DFT results

| Formula | Space group | Case | Method | N(E) within ~0.4 eV of EF [states/eV per atom] | Spin polarisation in the vicinity of the Fermi level [%] | Total magnetization of the cell [Bohr magnetons] |
|---|---|---|---|---|---|---|
| RuMnTiSi | F4̄3m | neutral C interstitial (Cᵢ), 32-atom simulation cell | r2SCAN meta-GGA | 0.332 | -56.12 | 5.961 |